When Be2AlCl2F5 in C2/m is calculated with DFT-r2SCAN, the formation energy is -3.07 eV per atom. We ran DFT-r2SCAN on Ba2GaSbO6 in Fm-3m, #225 and found that its formation energy is -2.42 eV per atom.